monoclinic CdGeP₂ (space group Cm) / RPA@r2SCAN (remark: doubtful: it includes the strain energy of another functional's geometry) / total energy with respect to the I4̄2d-ordered phase: 194.0 meV per atom
monoclinic CaMg₃Hf₄Co₆ (space group Pm) / PET-OMat-S (machine-learned potential) / Voigt–Reuss–Hill shear modulus: 35.34 GPa / E_VRH: 94.56 GPa / Poisson's ratio (Hill): 0.338 / isotropic aggregate VP: 4.160 km s⁻¹ / transverse sound velocity vt of the polycrystalline aggregate: 2.059 km s⁻¹ / Debye temperature ΘD from the average sound velocity: 268.7 K